Computed values

Crystal, Functional, Remark, Result
amorphous 93.6ZrO2-3.2Al2O3-3.2Y2O3 (mol%), r2SCAN with HSE06's shift, a learned potential made the glass, calculated Tauc gap 5.00 eV; refractive index at 633 nm 2.203
amorphous In66Si18Ga16 oxide, r2SCAN, a learned potential made the glass, static dielectric constant 13.7
amorphous Si19In17Se64, r2SCAN, a learned potential made the glass, static dielectric constant 10.1
amorphous Al0.38Ba0.24Si0.21La0.17O0.774N0.474, r2SCAN with HSE06's shift, a learned potential made the glass, calculated Tauc gap 3.89 eV; refractive index at 633 nm 1.944
amorphous 72.9Nb2O5-14Ga2O3-13.1TiO2 (mol%), r2SCAN, a learned potential made the glass, static dielectric constant 21.7
amorphous 57ZrO2-43HfO2 (mol%), r2SCAN+rVV10, a learned potential made the glass, density 7.271 g/cm³; Young's modulus 142 GPa; mean coordination of the cations 6.56; mean bond length 2.127 Å; formation energy -3.68 eV/atom
amorphous Ge27As10Se39Te24, r2SCAN+rVV10, a learned potential made the glass, density 4.701 g/cm³; Young's modulus 18.8 GPa; mean coordination 2.64; mean bond length 2.487 Å; formation energy -0.0773 eV/atom
amorphous 38.3Al2O3-58.2SiO2-3.5Sc2O3 (mol%), HSE06, a learned potential made the glass, calculated gap with tail states 5.18 eV
amorphous In60Sn21Zn19 oxide, r2SCAN+rVV10, a learned potential made the glass, density 6.566 g/cm³; Young's modulus 107 GPa; mean coordination of the cations 5.39; mean bond length 2.112 Å; formation energy -1.73 eV/atom
amorphous 25Ta2O5-45ZrO2-30HfO2 (mol%), r2SCAN with HSE06's shift, a learned potential made the glass, calculated Tauc gap 4.87 eV; refractive index at 633 nm 2.118
amorphous 50.4In2O3-28.6MgO-21.1WO3 (mol%), r2SCAN with HSE06's shift, a learned potential made the glass, calculated Tauc gap 3.17 eV; refractive index at 633 nm 2.058
amorphous Ga27Ge11Se62, r2SCAN with HSE06's shift, a learned potential made the glass, refractive index at 1550 nm 2.557
amorphous 64.9SiO2-21.6Al2O3-13.5B2O3 (mol%), r2SCAN with HSE06's shift, a learned potential made the glass, calculated Tauc gap 6.97 eV; refractive index at 633 nm 1.496
amorphous Mo65B35, r2SCAN, a learned potential made the glass, density 8.828 g/cm³; mean coordination 11.7; mean bond length 2.617 Å; formation energy -0.0622 eV/atom
amorphous Ta61Si39 oxide, r2SCAN with HSE06's shift, a learned potential made the glass, calculated Tauc gap 4.93 eV; refractive index at 633 nm 1.840
amorphous Ge19As17Se64, r2SCAN with HSE06's shift, a learned potential made the glass, refractive index at 1550 nm 2.521